| Compound | Space group | Method | Volume [Å³/atom] |
|---|---|---|---|
| Zn5Au5Sr2 | Pmmm | DFT (r2SCAN) | 20 |